Relaxed structures from a DFT study of a Ge vacancy near the interface of GeO2 on Ge(001)

They can include metastable forms and reference structures, such as a clean host or a free molecule. Learned potentials proposed many of the starting structures, and made any amorphous part.

A periodic cell (Ge247H12O126, charge +1, net moment 1 μB), relaxed in HSE06:
385
Lattice="11.3532 11.3532 0 -11.3532 11.3532 0 0.4811 -0.3806 28.5721" pbc="T T T"
O 8.18 13.344 0.029
H -7.042 9.292 0.073
H 4.362 9.283 0.083
O -6.345 16.183 0.15
O 4.967 16.233 0.176
O -5.548 11.889 0.574
O 5.81 11.884 0.582
O -2.773 8.232 0.819
O -2.772 19.575 0.826
O -8.196 14.173 0.863
O 3.157 14.174 0.86
H -0.184 5.423 1.043
H -0.192 16.787 1.05
Ge 2.029 7.411 1.294
Ge -1.588 9.471 1.326
Ge -4.156 12.702 1.321
Ge 7.206 12.675 1.345
Ge 2.013 18.756 1.307
Ge -1.588 20.808 1.35
Ge -1.167 4.363 1.542
Ge -7.507 9.151 1.507
Ge 3.868 9.153 1.507
Ge -9.388 12.996 1.457
Ge 1.968 12.993 1.456
Ge -7.077 15.373 1.537
Ge 4.263 15.376 1.548
Ge -1.169 15.714 1.536
Ge -3.901 7.113 1.663
Ge -3.898 18.451 1.67
Ge 0.198 8.379 2.665
Ge 8.593 11.142 2.711
Ge -8.315 11.161 2.725
Ge -2.753 11.186 2.664
Ge 3.056 11.163 2.719
Ge 0.186 19.718 2.696
Ge 0.164 2.734 2.765
Ge 2.937 5.624 2.774
Ge -5.448 14.118 2.846
Ge 0.166 14.09 2.762
Ge 5.913 14.122 2.839
Ge 2.914 16.975 2.792
Ge 5.738 8.336 2.881
Ge -5.625 8.356 2.873
Ge -2.618 5.588 3.033
Ge -2.62 16.923 3.041
Ge -1.283 12.6 4.096
Ge 10.062 12.597 4.103
Ge 1.534 4.186 4.202
Ge 7.186 9.79 4.244
Ge -9.843 9.862 4.165
Ge -4.174 9.87 4.186
Ge 1.524 9.863 4.151
Ge -6.875 12.593 4.171
Ge 4.502 12.585 4.163
Ge 1.521 15.521 4.226
Ge -4.097 4.155 4.32
Ge 4.406 6.89 4.299
Ge -1.144 7.038 4.271
Ge -4.097 15.492 4.332
Ge 4.393 18.254 4.287
Ge -1.15 18.36 4.301
Ge -8.354 14.054 5.542
Ge 3.035 14.065 5.536
Ge -2.645 2.679 5.61
Ge 2.963 8.407 5.588
Ge -2.683 8.457 5.572
Ge 0.117 11.243 5.594
Ge -2.642 14.018 5.622
Ge 2.955 19.765 5.593
Ge 0.09 22.581 5.605
Ge 0.189 5.576 5.693
Ge 5.858 11.234 5.683
Ge -5.516 11.262 5.69
Ge -5.543 16.861 5.741
Ge 0.174 16.916 5.737
Ge 5.815 16.894 5.715
Ge -2.69 19.695 5.682
Ge -1.26 4.133 7.037
Ge -4.085 7.025 7.011
Ge -6.96 9.812 7.03
Ge 4.414 9.789 7.024
Ge -1.296 9.853 7.04
Ge -9.808 12.67 6.971
Ge 1.603 12.654 6.953
Ge 1.592 7.005 7.074
Ge -4.084 12.69 7.1
Ge 7.289 12.653 7.066
Ge -6.967 15.427 7.081
Ge -1.26 15.433 7.091
Ge 4.4 15.451 7.065
Ge 1.608 18.34 7.09
Ge -1.304 21.169 7.066
Ge -4.071 18.185 7.186
Ge 0.167 2.722 8.447
Ge -2.69 5.584 8.415
Ge -5.506 8.42 8.449
Ge 0.126 8.413 8.445
Ge -8.4 11.249 8.391
Ge 3 11.244 8.401
Ge 0.235 14.05 8.434
Ge 2.981 5.541 8.472
Ge 5.865 8.388 8.457
Ge 8.675 11.242 8.508
Ge -2.675 11.266 8.499
Ge -5.48 14.14 8.548
Ge 5.852 14.065 8.465
Ge 3.022 16.91 8.493
Ge 0.126 19.732 8.453
Ge -2.72 16.619 8.726
Ge -4.097 4.182 9.84
Ge 4.413 6.99 9.842
Ge -9.784 9.82 9.839
Ge 1.562 9.855 9.81
Ge -6.971 12.662 9.83
Ge 4.4 12.654 9.843
Ge -1.236 1.316 9.892
Ge 1.555 4.139 9.897
Ge -6.897 6.992 9.881
Ge -1.294 6.99 9.86
Ge -4.117 9.849 9.894
Ge 7.242 9.819 9.907
Ge -1.251 12.73 9.863
Ge 1.59 15.493 9.899
Ge -1.281 18.274 9.888
Ge -2.714 14.449 10.965
Ge -2.66 2.793 11.248
Ge 0.191 -0.129 11.281
Ge 2.986 2.699 11.294
Ge -5.503 5.559 11.301
Ge 0.118 5.571 11.278
Ge -2.698 8.411 11.299
Ge 8.692 8.396 11.293
Ge -8.315 8.461 11.254
Ge 2.985 8.458 11.275
Ge 5.784 11.247 11.279
Ge -5.572 11.283 11.271
Ge 0.179 11.263 11.276
Ge 3.034 14.078 11.306
Ge 0.198 16.953 11.31
Ge 5.717 5.653 11.418
Ge -4.138 12.913 12.413
Ge 1.562 7.015 12.623
Ge 7.203 12.749 12.576
Ge 1.61 1.254 12.726
Ge -1.266 4.169 12.744
Ge -4.121 6.989 12.721
Ge 7.287 6.98 12.728
Ge -1.231 9.836 12.668
Ge 10.144 9.806 12.694
Ge 4.377 9.854 12.749
Ge 1.633 12.62 12.703
Ge -1.26 15.549 12.681
Ge 4.435 15.51 12.739
Ge 1.637 18.39 12.652
Ge 4.383 4.104 12.752
Ge -6.964 9.873 12.757
Ge -2.721 11.437 13.788
Ge 8.633 11.322 13.883
Ge 0.211 14.061 14.04
Ge 0.207 2.698 14.082
Ge 2.94 5.642 14.091
Ge -5.568 8.403 14.132
Ge 0.221 8.405 14.12
Ge 5.756 8.378 14.132
Ge -5.475 14.081 14.127
Ge 5.858 14.075 14.144
Ge 2.992 16.974 14.097
Ge 0.254 19.746 14.129
Ge -2.692 5.613 14.155
Ge -2.651 16.953 14.165
Ge -8.362 11.252 14.276
Ge 2.991 11.253 14.273
Ge -4.05 9.96 15.231
Ge 7.315 9.862 15.296
Ge -1.294 12.652 15.337
Ge 10.055 12.619 15.373
Ge 1.609 4.134 15.491
Ge -1.201 6.996 15.54
Ge 1.612 15.494 15.465
Ge -4.101 4.175 15.56
Ge 4.266 7.044 15.613
Ge -6.828 12.636 15.633
Ge 4.52 12.63 15.646
Ge -4.095 15.537 15.554
Ge -1.161 18.337 15.553
Ge 4.288 18.411 15.617
Ge 1.552 9.794 15.701
Ge 1.554 21.147 15.727
Ge -2.202 9.01 16.505
Ge 9.168 8.957 16.561
Ge -0.462 10.814 16.683
Ge 10.887 10.79 16.724
Ge -2.417 2.898 16.784
Ge -2.409 14.259 16.782
Ge 3.336 3.057 16.904
Ge -0.026 5.3 16.882
Ge 5.641 5.476 16.87
Ge 6.022 11.128 16.885
Ge -5.323 11.155 16.887
Ge 3.317 14.403 16.904
Ge -0.002 16.632 16.884
Ge 5.637 16.826 16.871
O -1.258 4.111 17.29
Ge 2.937 8.427 17.277
O -1.269 15.481 17.302
Ge 2.95 19.767 17.278
O 4.489 4.276 17.491
O 4.47 15.629 17.477
H -4.432 12.01 17.786
H 6.94 11.965 17.776
O -2.955 8.85 18.11
H 0.583 5.653 18.219
O -4.956 6.41 18.171
O 6.395 6.431 18.16
O 8.428 8.805 18.169
H 0.61 16.995 18.216
O -0.495 11.536 18.311
O -2.888 13.526 18.32
O 8.455 13.519 18.323
O 2.558 2.464 18.372
Ge -6.643 9.735 18.376
Ge 4.71 9.729 18.392
O 10.827 11.502 18.355
O 2.53 13.834 18.377
O 2.077 7.447 18.545
O 2.103 18.787 18.561
O -0.685 7.532 19.282
O -7.363 11.085 19.256
O 3.981 11.078 19.264
O -0.66 18.838 19.33
Ge -2.165 8.432 19.605
O -5.834 8.73 19.593
O 5.525 8.726 19.605
O -4.589 15.266 19.564
O 6.76 15.257 19.567
Ge -4.986 7.215 19.723
Ge 6.373 7.209 19.728
O 1.105 9.736 19.661
Ge -2.139 19.736 19.662
O 1.114 21.067 19.662
Ge 0.944 8.006 19.773
Ge -3.093 14.375 19.823
Ge 8.255 14.367 19.827
Ge 0.971 19.337 19.793
Ge -0.26 10.809 19.87
Ge 11.098 10.773 19.907
Ge 2.631 2.952 20.046
Ge 2.626 14.318 20.05
O -1.695 3.972 20.172
O -1.694 15.338 20.175
O 3.871 4.149 20.266
O 3.875 15.507 20.263
O 1.135 3.732 20.438
O -3.383 7.49 20.395
O 7.97 7.453 20.429
O -1.646 9.885 20.431
O 9.734 9.832 20.494
O 1.142 15.111 20.461
Ge -5.833 15.759 20.709
Ge 5.523 15.764 20.71
O -5.697 6.136 20.911
O 5.642 6.132 20.904
Ge -7.353 11.579 20.915
Ge 3.991 11.585 20.92
O 0.198 0.679 20.979
O 0.176 12.067 20.951
O -8.449 12.917 21.055
O 2.892 12.921 21.05
O -3.309 13.269 21.149
O 8.038 13.267 21.158
Ge -0.37 3.863 21.297
O -5.735 12.059 21.344
O 5.608 12.069 21.345
Ge -0.373 15.235 21.304
O 1.208 7.573 21.438
O 1.24 18.923 21.463
O -7.818 10.227 21.897
O 3.531 10.235 21.905
O -0.43 5.386 22.093
Ge -4.764 13.274 22.114
Ge 6.58 13.281 22.12
O -0.437 16.758 22.1
O -5.457 14.88 22.168
O 5.894 14.889 22.173
O -0.634 2.705 22.562
O -5.666 8.394 22.587
O 5.688 8.401 22.588
Ge -0.077 12.429 22.638
O -0.637 14.073 22.567
Ge -0.063 1.066 22.657
Ge 0.426 6.718 22.76
Ge 0.432 18.078 22.777
Ge -6.911 9.493 23.185
Ge 4.441 9.497 23.189
O -1.23 11.305 23.242
O 10.142 11.297 23.273
O -0.908 7.523 23.601
O 3.42 14.215 23.645
O -0.904 18.89 23.611
O 1.344 0.996 23.682
O 3.413 2.893 23.653
O -3.65 6.407 23.704
O 1.324 12.343 23.671
O -4.363 12.89 23.747
O -3.647 17.765 23.7
O 1.722 6.272 23.843
Ge -5.236 7.161 23.775
Ge 6.12 7.164 23.773
O 6.977 12.9 23.754
O 1.717 17.626 23.871
O 4.674 6.142 23.966
H 3.929 14.925 24.045
O 4.671 17.495 23.974
H 3.934 3.589 24.062
O -8.101 8.627 24.12
O 3.251 8.626 24.117
O -6.287 10.815 24.137
O 5.06 10.816 24.148
Ge 3.189 6.937 24.541
Ge 2.119 2.25 24.614
Ge -2.117 6.705 24.597
O -3.401 10.377 24.607
O 7.945 10.388 24.608
Ge -4.767 11.46 24.646
Ge 2.115 13.589 24.604
Ge -2.115 18.059 24.597
Ge 3.19 18.294 24.556
Ge 6.578 11.469 24.653
O 0.968 3.52 24.913
Ge -1.795 11.065 24.882
Ge 9.548 11.074 24.904
O 0.99 14.878 24.908
O -1.323 5.238 25.124
O -1.308 16.591 25.104
O -5.31 8.215 25.177
O 6.044 8.212 25.179
O -0.877 9.778 25.594
O 10.433 9.783 25.649
H -1.803 12.336 25.706
H 9.533 12.352 25.716
Ge -0.134 4.297 25.995
O -2.62 7.616 26.014
O -8.541 12.882 26.041
O 2.802 12.862 26.031
Ge -0.122 15.653 25.983
O -2.627 18.948 26.024
O 3.061 6.686 26.266
O -4.92 12.005 26.297
O 6.428 12.015 26.305
O 3.068 18.052 26.283
Ge -4.254 7.993 26.529
Ge 7.097 7.993 26.533
O -9.677 10.226 26.477
O 1.698 10.196 26.493
O -0.998 3.008 26.815
O -0.984 14.363 26.802
Ge 0.181 9.45 26.911
Ge 0.18 20.813 26.931
O 0.471 7.74 26.962
O 0.479 19.104 26.958
Ge -8.688 11.51 27.086
Ge 2.666 11.5 27.089
O 0.834 5.106 27.214
O 0.834 16.466 27.209
O -4.936 6.579 27.276
O 6.396 6.603 27.305
Ge 1.734 6.611 27.427
Ge 1.732 17.969 27.433
O -4.463 9.427 27.5
O 6.903 9.438 27.491
O -7.152 10.765 27.457
O 4.205 10.768 27.474
Ge -5.415 10.914 27.551
Ge 5.942 10.918 27.557
O -3.292 4.272 27.725
O -3.246 15.689 27.681
Ge -2.004 3.197 28.244
Ge -1.999 14.574 28.22
O -0.529 9.914 28.443
Ge -4.42 5.402 28.457
O -9.552 11.999 28.52
O 1.799 11.998 28.52
Ge -4.408 16.756 28.451
O -0.496 21.257 28.485
O -2.739 13.009 28.56

A periodic cell (Ge247H12O126), relaxed in HSE06:
385
Lattice="11.3532 11.3532 0 -11.3532 11.3532 0 0.4811 -0.3806 28.5721" pbc="T T T"
O -3.221 13.402 0.004
O 8.171 13.368 0.034
H -7.018 9.323 0.104
H 4.365 9.291 0.098
O -6.343 16.197 0.164
O 4.98 16.233 0.176
O -5.542 11.901 0.577
O 5.809 11.899 0.583
O -2.776 8.257 0.833
O -2.772 19.583 0.838
O -8.191 14.189 0.871
O 3.146 14.197 0.874
H -0.18 5.439 1.053
H -0.198 16.803 1.062
Ge 2.03 7.421 1.31
Ge -1.59 9.493 1.348
Ge -4.157 12.717 1.339
Ge 2.023 18.78 1.319
Ge 7.206 12.687 1.352
Ge -1.588 20.819 1.358
Ge -7.498 9.183 1.533
Ge 3.869 9.164 1.522
Ge -9.381 13.013 1.475
Ge 1.964 13.009 1.471
Ge -1.163 4.381 1.561
Ge -7.075 15.388 1.553
Ge 4.269 15.389 1.556
Ge -1.17 15.728 1.557
Ge -3.912 7.155 1.69
Ge -3.896 18.461 1.689
Ge 0.196 8.395 2.676
Ge 8.591 11.149 2.719
Ge -2.754 11.211 2.693
Ge 3.055 11.176 2.728
Ge 0.19 19.733 2.705
Ge 0.168 2.749 2.782
Ge 2.939 5.635 2.792
Ge -8.307 11.187 2.756
Ge 0.164 14.107 2.786
Ge 5.914 14.13 2.846
Ge 2.933 16.998 2.796
Ge 5.736 8.342 2.9
Ge -5.618 8.413 2.919
Ge -5.447 14.136 2.866
Ge -2.629 5.609 3.037
Ge -2.619 16.936 3.063
Ge -1.294 12.626 4.133
Ge 10.062 12.605 4.109
Ge 1.533 4.202 4.223
Ge -9.839 9.877 4.179
Ge 1.522 9.878 4.161
Ge -6.871 12.622 4.208
Ge 4.511 12.587 4.17
Ge 1.545 15.539 4.226
Ge -4.097 4.166 4.326
Ge 4.408 6.896 4.323
Ge -1.16 7.06 4.276
Ge 7.197 9.786 4.262
Ge -4.176 9.941 4.253
Ge 4.403 18.278 4.301
Ge -1.138 18.369 4.314
Ge -4.099 15.509 4.359
Ge 3.05 14.07 5.536
Ge -2.65 2.684 5.615
Ge -8.379 8.441 5.606
Ge 2.953 8.417 5.597
Ge -2.688 8.484 5.591
Ge 0.118 11.258 5.607
Ge -8.36 14.074 5.573
Ge 0.084 22.588 5.615
Ge -5.533 5.554 5.723
Ge 0.166 5.592 5.693
Ge 5.859 11.228 5.69
Ge -2.646 14.054 5.674
Ge 0.212 16.933 5.735
Ge -2.688 19.68 5.707
Ge -5.499 11.368 5.788
Ge -5.548 16.866 5.775
Ge 1.532 1.326 6.982
Ge -1.269 4.139 7.043
Ge -4.086 7.041 7.021
Ge 4.427 9.771 7.034
Ge -6.949 9.85 7.05
Ge 1.63 12.65 6.955
Ge 1.547 7.034 7.069
Ge -1.319 9.894 7.057
Ge 7.29 12.649 7.07
Ge -7.005 15.463 7.12
Ge -1.205 15.454 7.09
Ge 4.41 15.455 7.07
Ge 1.635 18.36 7.092
Ge -1.299 21.168 7.075
Ge -4.047 18.152 7.23
Ge -4.109 12.856 7.26
Ge -2.696 5.591 8.421
Ge 3.012 11.228 8.402
Ge -8.398 11.278 8.407
Ge 0.268 14.043 8.429
Ge 0.152 2.727 8.457
Ge 2.927 5.588 8.466
Ge 5.848 8.343 8.472
Ge -5.5 8.442 8.46
Ge 0.1 8.441 8.453
Ge 8.665 11.229 8.515
Ge -2.682 11.318 8.53
Ge 5.855 14.061 8.468
Ge 3.036 16.917 8.497
Ge 0.151 19.743 8.456
Ge -5.552 14.377 8.785
Ge -2.637 16.582 8.758
Ge -4.097 4.18 9.845
Ge -9.773 9.834 9.844
Ge 1.581 9.834 9.816
Ge 4.409 12.64 9.843
Ge -1.248 1.307 9.891
Ge 1.544 4.14 9.902
Ge 4.409 6.934 9.869
Ge -6.887 7.001 9.884
Ge -1.303 6.997 9.867
Ge 7.238 9.785 9.899
Ge -4.118 9.873 9.907
Ge -7.006 12.7 9.863
Ge -1.192 12.72 9.881
Ge 1.611 15.49 9.899
Ge -1.24 18.28 9.879
Ge -2.622 14.463 10.928
Ge -5.557 16.591 11.007
Ge 2.93 2.684 11.341
Ge -2.669 2.781 11.252
Ge -5.498 5.562 11.304
Ge 0.105 5.569 11.281
Ge 8.659 8.324 11.281
Ge -2.702 8.424 11.304
Ge 2.994 8.417 11.256
Ge -8.303 8.471 11.257
Ge 0.215 11.242 11.278
Ge 5.782 11.216 11.272
Ge 11.512 11.197 11.281
Ge -5.572 11.317 11.273
Ge 3.048 14.067 11.305
Ge 0.225 16.953 11.311
Ge -4.113 12.953 12.381
Ge -4.151 18.119 12.526
Ge 1.554 7.008 12.624
Ge 7.196 12.724 12.568
Ge 1.658 18.389 12.649
Ge 1.557 1.226 12.741
Ge 4.374 4.13 12.698
Ge -1.277 4.161 12.745
Ge -4.121 6.996 12.724
Ge -1.224 9.841 12.67
Ge 4.381 9.807 12.735
Ge 10.11 9.758 12.673
Ge 1.664 12.597 12.707
Ge -1.216 15.528 12.682
Ge 4.444 15.504 12.738
Ge -6.957 9.888 12.756
Ge -2.717 11.455 13.768
Ge 8.611 11.278 13.87
Ge 5.771 8.243 14.012
Ge 0.243 14.041 14.037
Ge 0.173 2.678 14.097
Ge 2.933 5.606 14.064
Ge -5.566 8.413 14.132
Ge 0.216 8.395 14.118
Ge -5.498 14.092 14.083
Ge 5.861 14.059 14.138
Ge -2.683 16.923 14.09
Ge 3.004 16.969 14.097
Ge 0.244 19.728 14.111
Ge -2.696 5.612 14.154
Ge -8.38 11.243 14.274
Ge 3.017 11.22 14.267
Ge 7.29 9.755 15.218
Ge -4.041 9.973 15.22
Ge -1.284 12.65 15.329
Ge 10.017 12.587 15.368
Ge 1.597 4.123 15.479
Ge -1.206 6.988 15.545
Ge -4.099 15.521 15.525
Ge 1.627 15.48 15.462
Ge -1.195 18.305 15.493
Ge -4.104 4.166 15.552
Ge 4.26 7.016 15.575
Ge -6.831 12.638 15.603
Ge 4.534 12.608 15.641
Ge 4.295 18.409 15.618
Ge 1.554 9.781 15.695
Ge 1.539 21.127 15.718
Ge 9.152 8.92 16.526
Ge -2.201 9.011 16.498
Ge -0.456 10.809 16.675
Ge 10.865 10.761 16.709
Ge -2.434 2.876 16.78
Ge 5.634 5.46 16.843
Ge 6.035 11.055 16.822
Ge -2.409 14.258 16.765
Ge -0.017 16.626 16.839
Ge 3.33 3.049 16.886
Ge -0.034 5.277 16.877
Ge -5.331 11.161 16.869
Ge 3.332 14.39 16.901
Ge 5.642 16.819 16.867
O -1.263 4.08 17.281
Ge 2.944 8.404 17.254
O -1.259 15.465 17.304
Ge 2.943 19.759 17.273
O 4.489 4.259 17.481
O 4.48 15.62 17.482
H 7.017 11.854 17.683
H -4.451 12.018 17.779
O 6.383 6.416 18.139
O 8.424 8.772 18.142
O -2.956 8.859 18.106
H 0.557 5.635 18.222
O -4.94 6.395 18.17
H 0.594 17.042 18.158
O -0.489 11.532 18.307
O 10.809 11.473 18.343
O -2.885 13.522 18.307
O 8.439 13.506 18.325
O 2.557 2.449 18.359
Ge -6.645 9.732 18.359
Ge 4.713 9.71 18.369
O 2.541 13.826 18.377
O 2.078 7.432 18.534
O 2.111 18.785 18.573
O 4.008 11.075 19.244
O -0.686 7.53 19.276
O -7.367 11.075 19.251
O -0.659 18.828 19.329
Ge -2.164 8.434 19.597
O -5.837 8.723 19.577
O 5.529 8.717 19.592
O 6.752 15.249 19.569
O -4.591 15.258 19.554
Ge -2.147 19.718 19.64
Ge -4.983 7.212 19.713
Ge 6.368 7.194 19.704
O 1.114 9.727 19.654
O 1.105 21.062 19.681
Ge 0.948 7.997 19.758
Ge -3.094 14.368 19.81
Ge 8.25 14.362 19.823
Ge 0.97 19.33 19.795
Ge -0.25 10.801 19.862
Ge 11.079 10.76 19.9
Ge 2.625 2.941 20.029
Ge 2.63 14.311 20.047
O -1.702 3.973 20.166
O -1.7 15.333 20.179
O 3.864 4.137 20.26
O 3.868 15.512 20.272
O 1.129 3.724 20.423
O 7.966 7.431 20.408
O -3.383 7.496 20.39
O -1.638 9.882 20.428
O 9.713 9.817 20.479
O 1.14 15.093 20.462
Ge -5.838 15.752 20.693
Ge 5.519 15.765 20.711
O -5.693 6.137 20.908
O 5.633 6.125 20.886
Ge -7.362 11.573 20.907
Ge 4.006 11.576 20.9
O 0.169 0.673 20.97
O 0.193 12.052 20.953
O -8.463 12.907 21.044
O 2.91 12.914 21.043
O -3.316 13.261 21.135
O 8.043 13.273 21.166
Ge -0.373 3.863 21.285
O -5.745 12.054 21.343
O 5.618 12.061 21.347
Ge -0.375 15.222 21.302
O 1.208 7.569 21.428
O 1.237 18.908 21.465
O -7.823 10.227 21.899
O 3.543 10.227 21.887
O -0.428 5.383 22.087
Ge -4.769 13.272 22.102
Ge 6.581 13.281 22.12
O -0.432 16.738 22.113
O -5.463 14.877 22.157
O 5.888 14.887 22.174
Ge -0.078 1.065 22.648
O -0.632 2.709 22.555
O -5.669 8.399 22.588
O 5.693 8.395 22.593
Ge -0.069 12.418 22.635
O -0.644 14.056 22.561
Ge 0.425 6.719 22.751
Ge 0.43 18.068 22.78
Ge -6.913 9.498 23.186
Ge 4.444 9.496 23.18
O -1.215 11.288 23.245
O 10.121 11.306 23.271
O -0.909 7.524 23.594
O 3.413 14.227 23.649
O -0.908 18.882 23.61
O 1.325 0.991 23.682
O 3.397 2.882 23.651
O -3.653 6.411 23.702
O 1.331 12.346 23.672
O -4.365 12.893 23.737
O -3.65 17.761 23.714
O 1.718 6.276 23.84
Ge -5.238 7.166 23.775
Ge 6.118 7.164 23.784
O 6.976 12.9 23.755
O 1.715 17.627 23.879
O 4.669 6.145 23.976
H 3.921 14.939 24.049
O 4.669 17.5 23.977
H 3.914 3.585 24.054
O -8.103 8.632 24.122
O 3.249 8.631 24.108
O -6.288 10.818 24.14
O 5.061 10.814 24.143
Ge 3.182 6.944 24.543
Ge 2.102 2.245 24.615
Ge -2.119 6.71 24.594
O -3.401 10.385 24.604
O 7.943 10.39 24.624
Ge -4.768 11.468 24.644
Ge 2.112 13.595 24.608
Ge -2.116 18.061 24.607
Ge 3.188 18.299 24.56
Ge 6.575 11.47 24.656
O 0.959 3.52 24.92
Ge -1.794 11.07 24.882
Ge 9.547 11.077 24.909
O 0.976 14.876 24.913
O -1.323 5.243 25.12
O -1.31 16.596 25.124
O -5.31 8.22 25.177
O 6.041 8.214 25.188
O -0.889 9.785 25.616
O 10.451 9.789 25.639
H -1.802 12.35 25.693
H 9.536 12.352 25.727
Ge -0.138 4.306 26.001
O -2.622 7.621 26.01
O -8.56 12.88 26.045
O 2.803 12.871 26.036
Ge -0.121 15.659 25.998
O -2.625 18.964 26.026
O 3.052 6.705 26.269
O -4.916 12.017 26.294
O 6.416 12.022 26.305
O 3.071 18.062 26.288
Ge -4.253 8.004 26.529
Ge 7.097 8.002 26.541
O -9.67 10.221 26.5
O 1.685 10.218 26.502
O -1.005 3.024 26.826
O -0.981 14.371 26.821
Ge 0.174 9.466 26.931
Ge 0.179 20.814 26.936
O 0.468 7.758 26.985
O 0.477 19.105 26.963
Ge -8.687 11.514 27.1
Ge 2.662 11.515 27.101
O 0.832 5.121 27.213
O 0.848 16.47 27.215
O -4.937 6.597 27.286
O 6.404 6.611 27.317
Ge 1.732 6.624 27.44
Ge 1.738 17.979 27.445
O -4.455 9.443 27.493
O 6.902 9.45 27.494
O -7.144 10.777 27.455
O 4.199 10.775 27.48
Ge -5.407 10.93 27.555
Ge 5.937 10.927 27.563
O -3.243 15.699 27.695
O -3.27 4.321 27.755
Ge -1.997 14.585 28.24
Ge -2 3.219 28.264
Ge -4.422 5.431 28.482
O -0.534 9.937 28.462
O -9.541 12.002 28.54
O 1.798 12.018 28.53
Ge -4.403 16.767 28.469
O -0.511 21.263 28.481
